[GFN1-xTB (tight binding)] brookite (titania), -1.2% biaxial strain in the (001) plane: calculated smallest valence-to-conduction band gap at the same k-point = 2.138 eV [observed: unstrained TiO2 (brookite, Pbca): band gap 3.0 eV]
[DFT-PBE] IrCoNiSi6 [I4mm], at 6 GPa: average volume per atom = 13.4 A^3/atom
[DFT-PBE] ordered Mg0.125Zn0.875O [R3m], -0.5% biaxial strain in the (10-10) plane: electron effective mass m* = 0.16 m_0
[PET-OMat-S (machine-learned potential)] InAl2N3 [Cmc21], -2% biaxial strain in the (001) plane: average volume per atom = 11.8 A^3/atom
[DFT-PBEsol] BInN2 [P-6m2] (remark: without LO-TO splitting): maximum zone-center phonon frequency (no LO-TO splitting) = 812 cm-1
[DFT-PBEsol] Cd4SSeTe2 [Pm], -3% biaxial strain in the (001) plane: lowest zone-center optical phonon frequency (negative if imaginary) = 12.85 cm-1
[PBE+D3] Ga4SSe2Te [P3m1]: formation energy = -0.58 eV per atom
[rev-vdW-DF2] ordered Cd0.5Zn0.5O [Pmmm] (remark: doubtful): electronic density of states near the Fermi level (within about 0.4 eV) = 0.082 states/eV per atom
[DFT-PBEsol] AsCu2F [P-4m2]: electronic density of states near the Fermi level (within about 0.2 eV) = 0.236 states/eV per atom, mean magnitude of the group velocity on the Fermi surface = 6.986 10⁵ m/s
[PBE+U] GeLi2Mn3O8 [Cmc2_1]: average volume per atom = 10.1 A^3/atom
[DFT (LDA)] ordered CdTe0.75Se0.25 [P-43m]: formation energy = -0.40 eV per atom
[DFT-PBEsol] wurtzite cadmium(II) sulfide, -2.4% biaxial strain in the (11-20) plane: electron effective mass m* = 0.12 m_0 [observed: unstrained CdS (wurtzite, P63mc): electron mass 0.21 m_e (300 K)]